First-principles data

CsSnF3 [#62], (010)-oriented surface, 9.0 Å thick film / r²SCAN / calculated VBM–CBM gap 4.35 eV
In2Te [#63] / r2SCAN+SOC / density of electronic states g(E) within roughly 0.2 eV on either side of the Fermi level 0.354 states/eV per atom
SiGe3S4Se4 [#1] / LDA / me* 1.01 mₑ
Ga2Si2O7 [#12], (110)-oriented surface, 9.7 Å thick film / HSE06 / CBM depth below vacuum 4.08 eV
Hf5NbRu6 [#71], (001)-oriented surface, 6.8 Å thick film / BEEF-vdW / E_vac − EF 4.51 eV
Y2PdCuAl4 [#38], Ni_Cu, 1 in every 4 substituted / PET-OMat-S (machine-learned potential) / substitutional energy -0.69 eV
In4Se3S, sheet / PBEsol (remark: doubtful) / ionization energy 6.14 eV
ScCu2Al [Fm-3m], neutral Al-on-Cu antisite, 32-atom cell / r²SCAN / average outward relaxation of the first-neighbor shell around the defect 0.065 Å / maximum displacement of a host atom from its unrelaxed position 0.072 Å